Simulation summary

| Compound | Symmetry | Case | Theory | Remark | Result |
|---|---|---|---|---|---|
| SiCl4 adsorbed on Ge(111), with one Cl on each top Ge atom | - | coverage 0.80 per nm², intact | r2SCAN+rVV10 | - | deformation energy of the surface 0.00 eV; deformation energy of the adsorbate 0.00 eV; interaction energy of the deformed adsorbate and surface -0.29 eV; nonlocal dispersion term of the adsorption energy -0.22 eV; zero-point energy change on adsorption 0.01 eV; highest harmonic wavenumber of the adsorbate 615 cm-1 |
| wurtzite AlN with Zn on 25% of the cation sites and Sn on 25% of the cation sites | - | stress-free, one quasi-random Al24Zn12Sn12N48 cell | r2SCAN+rVV10 | this method missed its lab check | optical permittivity perpendicular to c 5.55; optical permittivity along c 5.82 |
| ScNiSn | P-62m | r2SCAN structure | r2SCAN+SOC + Boltzmann transport with a constant mean free path | not checked against measurements | transverse orbital magnetoresistance Δρ/ρ (averaged over three axes, with field times mean free path at 100 T nm) 1.3 %; transverse orbital magnetoresistance Δρ/ρ (averaged over three axes, with field times mean free path at 1000 T nm) 53 %; longitudinal orbital magnetoresistance Δρ/ρ (averaged over three axes, with field times mean free path at 100 T nm) 0.57 %; longitudinal orbital magnetoresistance Δρ/ρ (averaged over three axes, with field times mean free path at 1000 T nm) 22 % |
| decomposition of surface-bound N<sub>2</sub> to 2 surface-bound nitrogen atoms on Mo(110) already carrying 16.9 Si per nm² | - | 1.12 nm² cell | r2SCAN+rVV10//rev-vdW-DF2 | the same calculation in rev-vdW-DF2 missed its lab check on clean surfaces' barriers; the barrier may be too high, as the path starts above the reactants' lowest state; a lower path, on which other bonds change too, may exist | activation barrier from the adsorbed reactant 1.43 eV; reverse activation barrier from the separately adsorbed products 3.19 eV; energy of the transition state relative to the gas-phase reactant 1.30 eV |